Calculated properties

formula & symmetry & system & theory & electron work function [eV] \\
\hline
Ti2MoCu & P4/mmm & (110) surface, 8.9 Å film & PBEsol & 4.52 \\